DFT results

According to HSE06, a neutral Li interstitial in PbGe2Br6 (space group R-3m) (36-atom cell) (remark: doubtful) has a net spin moment of the cell of 0.500 μB and a largest spin moment on one atom of 0.051 μB.
At the r2SCAN+rVV10+SOC level, a Sb_Ta center (site 1 of 2) in IrTa (space group Pmma, #51) (substituted fraction x = 1/12) (remark: doubtful: it includes the strain energy of another functional's geometry) shows a substitution energy of 1.89 eV.
At the PBEsol level, AgHfZr4 (space group P4/mmm, #123) shows a calculated band gap of 0.00 eV.
According to PBEsol+DMFT, a Rh_Ni center in hexagonal perovskite barium nickelate (substituted fraction x = 1/6) has a largest lasting moment of a d shell in the paramagnet of 0.682 μB and a largest instantaneous moment of a d shell of 1.406 μB.
At the HSE06 level, Sc substituting for Y in β-Y2Si2O7 (space group C2/m) (25% Sc) shows a lattice constant a of 6.785 Å, a lattice constant b of 8.856 Å, a lattice constant c of 4.711 Å, a mean distance from the doped site to its 6 nearest neighbours of 2.143 Å and a change in volume per atom of -3.259 %.
At the r²SCAN level, Ag3Cu2LiP2S8 (space group C2, #5) (remark: doubtful) shows a hole mass (harmonic mean over directions) of 1.250 m_e.
At the r2SCAN+rVV10 level, tetragonal indium(III) sulfide shows a formation energy of -0.84 eV/atom. Experiment gives it a formation enthalpy of -85 kcal/mol (298 K).
At the HSE03 level, a neutral C_i center in HNi2 (space group P-3m1, #164) (calculated in a cell of 27 atoms) shows a density of states within about 0.4 eV of the Fermi level of 0.336 states/eV per atom, a spin polarisation near the Fermi level of -32.22 %, a net spin moment of the cell of 7.222 μB and a largest spin moment on one atom of 0.729 μB.
According to r2SCAN+rVV10, a Te_As center in AsGaIn5Sb5 (space group P3m1, #156) (substituted fraction x = 1/4) (remark: doubtful) has a substitution energy of 0.14 eV.
According to HSEsol, a neutral V_Zn center in GaZn2 (space group I4/mmm, #139) (calculated in a cell of 27 atoms) (remark: doubtful) has a density of states within about 0.4 eV of the Fermi level of 0.226 states/eV per atom.
At the WC level, a neutral Te_Ti center (7-fold site) in Te6Ti3V (space group R-3, #148) (relative to the pure elements, supercell of 30 atoms) (remark: doubtful: it includes the strain energy of another functional's geometry) shows a formation energy of 3.04 eV.
At the PBEsol level, IrNpSn(10-10) surface (space group P-62m, #189) (t_film = 19.0 Å) shows a density of states within about 0.2 eV of the Fermi level of 2.415 states/eV per atom, a spin polarisation near the Fermi level of 81.38 % and a largest spin moment on one atom of 3.439 μB.
According to PBEsol, a Ge_N center in BeCN2 (space group I-42d, #122) (substituted fraction x = 1/24) has a net spin moment of the cell of 1 μB and a largest spin moment on one atom of 0.076 μB.
At the rev-vdW-DF2 level, the (100) surface of BaCuSi (space group P4/nmm) (10.4 Å film) shows a work function of 3.04 eV.
At the BEEF-vdW level, a neutral N vacancy (site 3 of 3) in Nb4WCr3N4 (space group Amm2) (24-atom cell) shows a density of states within about 0.4 eV of the Fermi level of 0.454 states/eV per atom.
At the r2SCAN+SOC level, Sc5Si3 (space group P63/mcm) shows a density of states within about 0.4 eV of the Fermi level of 0.606 states/eV per atom.